Calculated properties

compound & space group & case & theory & result \\
\hline
Cs$_{2}$PdF$_{4}$ & I4/mmm, no. 139 & interstitial H ($\mathrm{H_{i}}$) & r2SCAN+rVV10, against HSE06's band edges & interstitial hydrogen donor depth E$_{C}$ − E$_{D}$ 2.07 eV; energy of the defect's acceptor level (E$_{VBM}$ = 0) 3.53 eV; deepest defect level measured from the nearest band edge 2.07 eV \\
Ni$_{3}$OsIr$_{2}$Pt$_{2}$ & Pmm2, no. 25 & - & r²SCAN & crystal density 17.90 g/cm^3; formation energy with respect to competing phases 95 meV/atom; cohesive energy E$_{c}$ 5.94 eV per atom; DOS at the Fermi level 0.97 per eV per atom \\